Simulation summary

crystal; symmetry; system; theory; remark; result
layered hexagonal (held flat) AlN with B on 8.33% of the cation sites and La on 8.33% of the cation sites; -; stress-free, one quasi-random Al40B4La4N48 cell; r2SCAN+rVV10; -; "V per cation 21.06 Å^3; ratio of the c to the a lattice parameter 1.284"
Ru(10-10) + 1.1 F nm⁻² (terrace); -; etch step *RuF3 + *F → RuF4(g) (the Ru is an adatom, and takes F from the terrace), simulation cell with a 0.92 nm² cross-section parallel to the surface; RPBE//r2SCAN+rVV10; "not checked against measurements; its electronic state is in doubt; r2SCAN+rVV10's magnetism here may be an artefact; the initial surface has a lower form; the open-shell product is less sure"; reaction energy with the separated products as the final state 3.58 eV
2H-WSe2 (P63/mmc) with Si on 2.08% of the Se sites (6.7×10²⁰ cm⁻³); -; bulk layered crystal, periodic array of neutral dopants, at the undoped r2SCAN+rVV10 lattice, no spin-orbit coupling; HSE06 on r2SCAN+rVV10 geometries; not checked against measurements; "height of the conduction valley at 0.25 of the K-to-H distance above the conduction band minimum in the pristine host 0.256 eV; doped-minus-undoped energy of the conduction valley at 0.25 of the way from K to H relative to the conduction band edge -0.026 eV; undoped-host depth of the valence-band extremum at K below the valence-band edge 0.190 eV; doping-induced change in the K valence valley depth beneath the valence band top -0.117 eV"
cubic tantalum mononitride (TaN); Fm-3m; unsupported nanowire of diameter 0.61 nm with its axis along [100], made, 12-atom Ta6N6 repeat unit, axial transport at 300 K; r2SCAN; "not checked against measurements; partly reconstructed from the ideal cut"; "ballistic conductance at E − E_F = -0.2 eV 5.79 G₀; ballistic conductance at E − E_F = -0.1 eV 5.06 G₀; ballistic conductance at E − E_F = +0.1 eV 5.15 G₀; ballistic conductance at E − E_F = +0.2 eV 5.07 G₀"
gas-phase addition Mo((CH3)3CN)2Cl2 + SiH4 → MoH(SiH3NC(CH3)3)((CH3)3CN)Cl2; -; -; ωB97M-V//ωB97X-D3(BJ); not checked against measurements; enthalpy barrier at 298 K with respect to the free reactants on the singlet potential energy surface 78.4 kJ mol⁻¹
cubic diamond (carbon); -; Sn_C-C_i, charge -1, Cs symmetry, further mode above the host's phonon bands: the highest of 3 calculated, largest on a C with 4 C as neighbours; r2SCAN; the defect has a further local mode, which wasn't calculated; harmonic vibrational frequency 3398 1/cm
gaseous BMe3(OMe2); -; name: (dimethyl ether)trimethylboron; B2GP-PLYP-D3(BJ)//ωB97X-D3(BJ); not checked against measurements; "vertical ionization energy 9.74 eV; first adiabatic ionization energy 8.22 eV"
a-InGaZnO (In:Ga:Zn = 3:1:1); -; "H atom (neighbours Zn at 1.61 Å (which has 3 O), In at 1.86 Å (4 O); nearest O at 2.13 and 2.73 Å) at interstitial H (charge -1; as H on metal; nearest metals Zn at 1.6 Å, In at 1.9 Å, In at 3.0 Å, In at 3.4 Å and In at 3.5 Å)"; r2SCAN; "such values missed their lab check, which had only other elements; a learned potential made the glass; usually not the lowest form at this charge"; "²H NMR quadrupolar coupling parameter C_Q 0.072 MHz; η_Q 0.37"
Ge(111) with a single hydrogen atom chemisorbed on each first-layer germanium atom; -; etch step (*Ge)GeHCl2 → *GeCl + GeHCl(g) (GeHCl leaving), computational cell spanning 1.25 nm² in the surface plane; transition-state theory on HSE06-D3(BJ)//r2SCAN+rVV10; "r2SCAN+rVV10 missed its lab check on barriers; a lower path may exist; the products lie above the transition state; the saddle may be that of another motion; this method's largest rise lies between other states"; "log₁₀[k(25 °C)/s⁻¹] for the barrier-crossing step -9.3; log₁₀[k(250 °C)/s⁻¹] for the barrier-crossing step 0.7; log₁₀[k(600 °C)/s⁻¹] for the barrier-crossing step 6.0"
GeSe2 in non-crystalline form; -; one HF molecule, at the bottleneck in one periodic cell, closest contact 2.36 Å between H of the gas and Se of the glass, opening centred 2.47 Å from the nearest atom of the undisturbed structure; r2SCAN+rVV10; "not checked against measurements; a learned potential made the glass; what the saddle joins is unconfirmed; the top is approximate, as no saddle converged"; "E_a for permeation (highest transition state on the easiest route through the glass vs. the free gas) -0.05 eV; diffusion activation energy E_D (maximum along the most favourable pathway through the glass, measured from the most stable site) 0.51 eV; ΔE_ZPE for the barrier to permeation 0.04 eV"
vapor-phase ligand metathesis of SiH3I with AlH3 giving SiH4 and AlH2I; -; -; ωB97X-D3(BJ); -; "Si–H internuclear separation for the new bond in the first-listed product 1.48 Å; Si-H Mayer BO (bond formed, product 1) 0.96; Hirshfeld charge of Si in the first product 0.29 e; Al-I bond length in the second product (bond formed by the reaction) 2.45 Å; MBO(Al–I) for the new bond in the second product 1.20; partial atomic charge of aluminum in the second product (Hirshfeld method) 0.46 e"
perovskite SrZrO3 with 1 Sr replaced by La and 1 O by N in a supercell of 8 formula units; -; stress-free Pm cell, most stable ordering found, pseudocubic frame with a ≤ b ≤ c, single-domain state at 0 K, strain held fixed; PBEsol; "not checked against measurements; the cell is polar, so this may be a frozen ferroelectric's response"; "ε_r along c between E = −1 and +1 MV/cm 42.1; induced polarization along c at 1 MV/cm 3.64 μC cm⁻²; stored energy density ∫E dP from 0 to 1 MV/cm along c 1.81 J/cm³"
H-covered GaN(0001); -; neutral As atom on N's site, H on three top atoms in four, 1.05 nm² cell; RPBE//r2SCAN+rVV10; r2SCAN+rVV10 missed its lab check; segregation energy from the 6th to the 2nd atomic layer, negative if favorable -1.49 eV
α-cristobalite SiO2(101) surface with 4.9 single silanol groups/nm²; -; "reaction O-SiH(OH)2* + H2O → O-Si(OH)3* + H2 (co-reactant's ligand exchange; following O-H* + SiH(NMe2)3 → O-SiH(NMe2)2* + HNMe2 and then O-SiH(NMe2)2* + H2O → O-SiH(NMe2)(OH)* + HNMe2 and then O-SiH(NMe2)(OH)* + H2O → O-SiH(OH)2* + HNMe2; the grafted Si is bonded to one O of the surface), calculated in a cell of 1.63 square nanometers"; transition-state theory on HSE06-D3(BJ)//r2SCAN+rVV10 with a CCSD(T) cluster correction; "r2SCAN+rVV10 missed its lab check on barriers; a higher saddle may lie on the way"; "common logarithm of the rate coefficient in s⁻¹ for reaction from the adsorbed state at T = 300 °C -4.5; common logarithm of the rate coefficient in s⁻¹ for reaction from the adsorbed state at T = 400 °C -2.0"
amorphous In-Zn oxide (In:Zn = 1:3); -; "In atom (bonded to 5 O; 3.65 Å from the defect) at interstitial H (charge -1; as H on metal; nearest metals In at 1.8 Å, Zn at 2.5 Å, Zn at 2.6 Å, Zn at 2.7 Å and Zn at 3.2 Å)"; r2SCAN; "not checked against measurements; a learned potential made the glass; usually not the lowest form at this charge; without the cell's charged background, about 0.2 eV higher per unit of positive charge; with the core hole its sign may differ"; "In 1s binding energy shift without final-state effects, relative to the In average in the defect-free film 0.09 eV; In 1s binding energy shift in the initial-state approximation, relative to the same atom without the defect 0.00 eV"
cubic AlOs; Pm-3m; -; r2SCAN; -; "average Bader atomic charge, Os -2.29 e; average Bader atomic charge, Al 2.29 e"
the reaction CF3CHO* → CF3CO* + H* on Ir(111) precovered with 2.9 I per nm²; -; 1.03 nm² cell; harmonic transition-state theory on rev-vdW-DF2; "this method missed its lab check on clean surfaces' barriers; any barrier to entering the layer is left out; only an estimate, as no saddle converged"; log10 of the unblocked reaction probability per gas-surface encounter at 300 °C (no blocking by the layer) 0.0
the aqueous cleavage of the Si-O bond of Si(OSiH3)2(O⁻)-OSiH3 (a cluster model of SiO2 in an alkali) by acid hydrolysis with H3O⁺; -; 3 further explicit waters, etchant at 1 mol/L, associative path; r2SCAN-D4/SMD//B3LYP-D4; this method missed its lab check; "ΔG_RC relative to isolated reactants (T = 25 °C) -53.5 kJ mol⁻¹; ΔG of the first intermediate (adduct) vs. separated reactants at 25 °C -15.0 kJ mol⁻¹; ΔG of the second intermediate vs. separated reactants (adduct, 25 °C) 5.7 kJ mol⁻¹; Gibbs free energy of the third intermediate (adduct) relative to the separated reactants at 25 °C 0.8 kJ mol⁻¹; ΔG_TS4 relative to the sum of the isolated reactants (Si-O scission, T = 25 °C) 5.2 kJ mol⁻¹; free energy of the product complex with respect to the isolated reactants at 25 °C -46.5 kJ mol⁻¹"
the reaction SiBr2CH3* → SiBrCH3* + Br* on Si-terminated Mo5Si3(110); -; -; harmonic transition-state theory on r2SCAN+rVV10//rev-vdW-DF2; "the same calculation in rev-vdW-DF2 missed its lab check on barriers; the saddle is mainly another motion than the bond's breaking"; "log10 k_fwd (s⁻¹) at 200 °C 10.6; log10 k_fwd (s⁻¹) at 300 °C 11.0; log10 k_fwd (s⁻¹) at 400 °C 11.2; log10 of the site-normalized backward rate constant in s⁻¹ at unit coverages, 300 °C 1.8"
TiN(111) with a full next-N-site layer of O, one in three of them bearing H; -; "band of the O-H stretch of hydrogen-bonded OH bonded to three Ti (the lower in wavenumber of 2 such; one mode per cell) at the reacting site after the step O-H* + MoO2Cl2 → O-MoO2Cl* + HCl, cell covering 0.9 square nanometres"; r2SCAN+rVV10; "an idealized termination; the product may have lower forms"; "avg. bond length (stretching bonds) 0.980 Å; longitudinal Cartesian force constant between the bonded atoms 40.3 eV/Å²; hydrogen-bonded H···O separation 1.84 Å"
monoclinic Al7BN8; Cm; Ba_Al center, alloy with ordered site occupancy, 4b crystallographic site with 4 adjacent nitrogen atoms, 1.90 Å away on average; HSE06; "a lower state may be missing; the host's gap may be too narrow; not checked against measurements"; "(-1/0) CTL above the VBM 1.47 eV; (-1/0) CTL below the CBM 3.57 eV"
ordered Hf0.5Zr0.5O2; Pc; W_Hf-V_Zr, polar orthorhombic phase, Hf and Zr in alternate (001) planes, charge 0, atom: W with 7 O at 1.77 to 2.21 Å, part of the defect; r2SCAN; -; W Bader charge q (ground state) 3.02 e
RuAl; Pm-3m; Mn-O pair (Mn on Al's site and interstitial O), CsCl type structure, 108-site supercell; r2SCAN; -; Mn–O distance in the lowest-energy configuration found 4.50 Å
CF4 on the rutile SnO2(110) facet, hydroxylated with 4.7 terminal and 4.7 bridging OH per nm²; -; intact molecule, surface coverage 0.78 nm^-2; r2SCAN+rVV10; "not checked against measurements; depends on the slab's thickness"; adsorption energy (negative if bound) -0.27 eV
hafnon (hafnium orthosilicate); -; La_Hf-V_O, charge +1, atom: O with 2 Si at 1.66 to 1.75 Å and 1 Hf at 2.30 Å, 4.2 Å from the defect; r2SCAN ΔSCF; such values missed their lab check; "O 1s XPS chemical shift relative to the defect-free host 1.63 eV; initial-state O 1s binding-energy shift with respect to the pristine crystal 1.43 eV; ΔE_B(O 1s) due to final-state effects (vs. the pristine host) 0.20 eV"
amorphous In-Ga-Zn oxide (In:Ga:Zn = 3:1:2); -; "O atom (bonded to 1 In and 2 Ga; 2.88 Å from the defect) at an O vacancy holding one H (charge -1; as H on metal; the missing O was bonded to 1 In, 1 Ga and 2 Zn; nearest metals Ga at 2.0 Å, Zn at 2.1 Å, Zn at 2.1 Å, In at 2.5 Å and Ga at 3.3 Å)"; r2SCAN; "such values missed their lab check; a learned potential made the glass; it may ionize in a larger cell; metals trap two of the electrons, and in HSE06 such forms are almost never as stable as charge +1"; "C_Q (e²qQ/h) of ¹⁷O 6.10 MHz; η_Q 0.50"
wurtzite AlN with Li on 4.17% of the cation sites and Si on 8.33% of the cation sites; -; stress-free, one quasi-random Al42Si4Li2N48 cell, lowest unconstrained path found for polarization reversal in 48 formula units; PBEsol; not checked against measurements; polarisation switching barrier 83.0 meV per formula unit
hydroxyl-terminated beta-Ga2O3 (010) surface carrying 5.8 OH/nm² at terminal sites and 5.8 OH/nm² at bridging sites; -; "O atom (in C2H6GaO3; bonded to O and Ga, and to Ga of the surface) of the adsorbed product of the step O-GaMe2* + O3 → O-GaMe(OOOMe)* (earlier: GaMe3 binds at O-H and loses Me as CH4), surface coverage 0.73 nm⁻²"; r2SCAN+rVV10; the product may have lower forms; "d(O–O) 1.47 Å; r(O-Ga) 1.90 Å; O–Ga(surf) bond length 2.10 Å; vertical position with respect to the top non-H surface atom prior to adsorption -0.3 Å"
Si(110), with one H on each top Si atom; -; "etch step I2(g) → I (on the site's neighbour I) + I (on the site's neighbour Si), with the surface's Si-Si (the named bond) parted (the first reaction of I2 near the Si-Si chain bond of (*Si)(*SiH)SiI2; once the site has reacted with 1 HI), 1.25 nm² cell"; r2SCAN+rVV10; "this method missed its lab check on barriers; a barrierless path may exist; a lower path may exist; another bond may react more easily"; "energy barrier from the adsorbed reactants to the transition state 1.24 eV; transition-state energy minus the sum of the isolated reactant energies 0.62 eV; backward barrier 0.64 eV"
hexagonal aluminum nitride (AlN); P63mc; O interstitial at the c-type screw TD, pure screw, b = [0001] along its own line, minimum-energy core found, single defect in a cell 10.0 Å long along the line; r2SCAN; not checked against measurements; "+2/0 charge-state transition energy at the dislocation core, referenced to the bulk valence band edge 1.43 eV; 0/-2 charge-state transition energy at the dislocation core, referenced to the bulk valence band edge 2.89 eV; bulk defect level (+2/0) above E_v 1.23 eV; bulk defect level (0/-2) above E_v 2.70 eV"
reaction CH3CH2CH2* → CH3CH2CH* + H* on Si-terminated ZrSi2(021) (axes c < a < b); -; -; optB88-vdW//rev-vdW-DF2; the same calculation in rev-vdW-DF2 missed its lab check; activation energy from the adsorbed reactant 1.05 eV
otherwise H-covered Si0.5Ge0.5(001)-2×1; -; "band of the rock of GeH3 bonded to Si (mixed with the motion of the slab's own bonds; 4 modes per cell) at the reacting site after the step Ge2H6(g) → GeH3* + GeH3* (at the two atoms of one dimer (bare Si and bare Si)), 2.5 nm² cell"; r2SCAN+rVV10; the product may have lower forms; share of the assigned vibration in the band 65 %